DFT results

Calculations on Cd2SnCuO4 (space group Imm2) with LDA (remark: doubtful: it relaxed to a cell whose proportions differ from the given one's by over 8%) yield a calculated band gap of 0.00 eV.